According to HSE06, ordered ScP0.5As0.5 in P63/mmc has a C33 of 194.8 GPa, a C44 of 78.80 GPa, a Poisson's ratio νH in the Hill approximation of 0.221, a polycrystalline P-wave velocity of 6.769 km s⁻¹, a S-wave velocity of the polycrystalline material of 4.052 km s⁻¹ and an elastic Debye temperature θD of 493.2 K.

At the r2SCAN level, MnNiV2O7 in C2 (-4.5% uniaxial strain along [001], other dimensions held) (remark: not the ground state) shows a calculated electronic band gap of 0.7 eV.

According to MACE-MPA-0 (machine-learned potential), Zr3Ir2PdZnIn2 in Amm2 has an enthalpy of formation of -0.7 eV atom⁻¹.

According to rigid-ion Morse (force field), ordered Ba0.25Ca0.75O in Pm-3m has a polycrystalline P-wave velocity of 5.962 km s⁻¹, a S-wave velocity of the polycrystalline material of 3.354 km s⁻¹ and an elastic Debye temperature θD of 445.1 K.

According to LDA, Mo2Ni2Si3Ge in P4mm has a V/N of 13 A^3/atom.

At the LDA level, TiNbPt3Al3 in Pmm2 shows a mean density of states in a window of roughly ±0.2 eV centred on EF of 0.633 states/eV per atom.

At the rVV10 level, C10H16O5 in P1 shows a calculated Eg^dir of 5.307 eV.

According to TASK, Fe3B2 in P4/mbm (under 3 GPa pressure) has a net magnetization of 1.4 μ_B/atom.

At the r2SCAN level, Sn2Si5C in P3m1 shows an enthalpy of formation of 0.5 eV atom⁻¹.

At the HSE06 level, ZnCd2PbSe4 in Pm (Pm ordering, 46% unlike pairs) shows a V/N of 30 A^3/atom.

At the r2SCAN level, Sc4SiGeTe2 in P2/m shows a mean density of states in a window of roughly ±0.2 eV centred on EF of 0.139 states/eV per atom.

At the HSE06 level, Mo4Se2TeS5 in Cm (fixed Zr4Se2TeS5 cell) shows a calculated electronic band gap of 0.0 eV.

According to PBEsol, Al3Ga4N7 in R3m has a V/N of 9 A^3/atom.

According to HSE03, pyrochlore Sc2Si2O7 in Fd-3m (+2.25% shear strain between [001] and [110]) has a calculated Eg^dir of 5.419 eV.

At the r2SCAN level, NbLa2LiO6 in P21/c shows a V/N of 13 A^3/atom.

At the PBEsol level, AlCoCr in I4mm (remark: without LO-TO splitting) shows a highest optical phonon frequency at Γ of 369 cm^-1.

According to PBEsol, SnAlV6 in P3 has an enthalpy of formation of -0.1 eV atom⁻¹.

At the PBEsol level, Cr4BC in I422 (biaxially strained by +0.8% in the (001) plane) shows a V/N of 9 A^3/atom.

According to r2SCAN, Sn2YLaSb2O12 in P31m (biaxially strained by +2.25% in the (0001) plane) has an average in-plane stress (σxx + σyy)/2 (tensile > 0) of 6.292 GPa.

At the r2SCAN-L level, PbTi2N in R-3m shows a V/N of 15 A^3/atom.

According to PBEsol, Ga4As3Bi in P-43m has a length of lattice vector a of 5.850 Å, a theoretical density of 5.909 g/cc, an avg. NN distance rNN of 2.517 Å, a min. Bi–1NN distance of 2.645 Å and a largest Bi–ligand distance in the first coordination shell of 2.645 Å.

According to PBEsol, MnPd3Zn4 in P4/mmm (-1% biaxial strain in the (001) plane) has a mean density of states in a window of roughly ±0.2 eV centred on EF of 0.428 states/eV per atom, a DOS spin polarization near EF of -10.94 %, a largest on-site spin moment of 2.840 Bohr magnetons, a ΔE vs. the undeformed cell of 0.650 meV atom⁻¹ and an average in-plane stress (σxx + σyy)/2 (tensile > 0) of -0.397 GPa.

At the PBEsol level, CoNi5 in Cmmm shows a V/N of 10 A^3/atom.

At the HSE06 level, Cu2Si3 in P-3m1 shows a calculated electronic band gap of 0.0 eV.

According to r2SCAN+SOC, RbKPb2Sb2 in P3m1 (remark: doubtful: the gap is so narrow that the bands may be inverted) has an electron effective mass of 0.20 m_e.

According to SCAN, Ca3Sr3As4Sb2 in P-62m (remark: doubtful: it includes the strain energy of another functional's geometry) has an enthalpy of formation of -1.2 eV atom⁻¹.

At the r2SCAN level, GaAg2ScS4 in C2 (C2 ordering) shows a V/N of 23 A^3/atom.

According to HSE06, Zn2MgCa3N2Sb2 in Pm (remark: doubtful: it includes the strain energy of another functional's geometry) has an enthalpy of formation of -0.7 eV atom⁻¹.

At the SCAN level, MnCrW2 in Fm-3m shows a mean density of states in a window of roughly ±0.2 eV centred on EF of 0.682 states/eV per atom and an average Fermi velocity of 3.875 10⁵ m/s.

At the PBEsol level, 4H-ZnS in P63mc (+2% [0001] uniaxial strain) shows a length of lattice vector a of 3.768 Å, a c-axis lattice parameter of 12.64 Å, a theoretical density of 4.162 g/cc, an avg. NN distance rNN of 2.325 Å, a min. Zn–1NN distance of 2.325 Å and a largest Zn–ligand distance in the first coordination shell of 2.344 Å. In experiments on unstrained ZnS (4H, P63mc), a = 3.82, c = 12.48 Å. In experiments on unstrained ZnS (α, P63mc), the density is 4.087 g/cm³.

According to EAM (force field), AlNiMoTa in F-43m (+0.75% [001] uniaxial strain) has a V/N of 16 A^3/atom.

At the HSE06+D3(BJ) level, alpha-SeO2 ([100] axis strained by -3.6%, remaining dimensions unchanged) shows a calculated electronic band gap of 4.9 eV.